DFT results

formula, symmetry, case, theory, remark, result
GeSi4, R3m, +2% biaxial strain in the (10-10) plane, mBJ, -, effective mass of electrons 0.30 m_e
hexagonal BiCd3NAs2, "P-6m2, no. 187", -, CHGNet 0.3.0 (machine-learned potential), -, V/N 27.3 Å³ per atom
GeSi7, R3m, -4.5% biaxial strain in the (0001) plane, LDA, -, lattice parameter along the a axis 3.672 Å; lattice constant c 38.52 Å; theoretical density 2.981 g/cm³; mean NN distance 2.291 Å; shortest bond length from Ge to its first coordination sphere 2.307 Å; longest Ge–neighbour distance in the first coordination sphere 2.368 Å
orthorhombic Fe2Pd, "Immm, no. 71", -, PET-OMat-S (machine-learned potential), doubtful: it relaxed to a cell whose proportions differ from the given one's by over 8%, lowest zone-center optical phonon frequency (negative if imaginary) 153.8 cm^-1
BaTi2O5, C2, -1.2% biaxial strain in the (100) plane, r2SCAN, -, calculated minimum vertical band gap 2.976 eV
orthorhombic ZnSn7O8, "Pmm2, no. 25", -1.5% biaxial strain parallel to (001), r2SCAN+D3(BJ), -, effective mass of electrons 0.43 m_e
Heusler Pd2LiGe, "Fm-3m, no. 225", -, PET-OMAD-S (machine-learned potential), -, V/N 13.4 Å³ per atom
cubic cesium tribromogermanate, "Pm-3m, no. 221", -, r2SCAN, -, C44 11.78 GPa; Poisson's ratio from the Hill-averaged bulk and shear moduli 0.257; vL (polycrystal) 3.245 km/s; transverse sound velocity vt of the polycrystalline aggregate 1.856 km/s; elastic Debye temperature θD 189.8 K